4H-gold (P6$_{3}$/mmc, No. 194) by EAM (force field) => lowest optical phonon at the zone centre (negative if imaginary) 37.24 cm⁻¹
MgCd$_{2}$S$_{3}$ (P-3m1, No. 164), +4.5% biaxial strain in the (0001) plane, other dimensions held by DFT (PBEsol) => calculated smallest direct gap 1.340 eV
half-Heusler MnCoTe, +3% uniaxial strain along [111] by DFT (PBEsol) => density of states within about 0.2 eV of the Fermi level 0.423 states/eV per atom, mean Fermi velocity 4.539 10⁵ m/s, spin polarisation near the Fermi level 99.99 %, largest spin moment on one atom 3.459 μB, energy relative to the unstrained cell 6.072 meV/atom, uniaxial stress, positive in tension 3.976 GPa
Hf$_{4}$NbWAl$_{6}$ (C2/m, No. 12) by hybrid DFT (HSE06) => density of states within about 0.4 eV of the Fermi level 0.458 states/eV per atom, shear modulus (Hill average) 69.51 GPa, Young's modulus (Hill average) 177.4 GPa, Poisson's ratio (Hill average) 0.276, longitudinal speed of sound in a polycrystal 4.993 km/s, transverse speed of sound in a polycrystal 2.777 km/s
PbCd$_{2}$Se$_{3}$ (Imm2, No. 44) by MS1 => formation energy -0.49 eV/atom
Ta2Se3 (P21/m) by r²SCAN-L => density of states within about 0.2 eV of the Fermi level 0.421 states/eV per atom
Sn$_{2}$ZrF$_{8}$ (C2/m, No. 12), -2.4% biaxial strain in the (001) plane by hybrid DFT (HSE06) => calculated smallest direct gap 4.955 eV
chalcopyrite magnesium silicon diphosphide by PET-OMat-S (machine-learned potential) => mean lattice thermal conductivity at 300 K 16.67 W/(m K), lattice thermal conductivity across the c axis at 300 K 17.06 W/(m K), lattice thermal conductivity along the c axis at 300 K 15.89 W/(m K), mean lattice thermal conductivity at 300 K with a single isotope of each element 16.96 W/(m K)